gaseous LaCl2(OSiMe3)⁻, doublet, anion of: dichloro(trimethylsiloxo)lanthanum / ωB97X-D3(BJ) / centre-to-ligand La–Cl distance: 2.683 angstrom / lanthanum–oxygen distance: 2.216 angstrom / angle Cl-La-Cl: 115 degrees / angle subtended at La by Cl and O: 111 degrees